Calculated properties

ordered ScZr<sub>1.5</sub>Ti<sub>1.5</sub>P<sub>2</sub> (space group Pmn2<sub>1</sub>, No. 31) (2 + 2 superlattice) was studied in r²SCAN, where its density equals 5.110 g/cm³, its mean distance to the nearest neighbour equals 2.638 Å, its lattice constant a equals 3.766 Å, its lattice constant b equals 7.500 Å, its lattice constant c equals 14.52 Å and its mean distance from Ti to its 5 nearest neighbours equals 2.627 Å.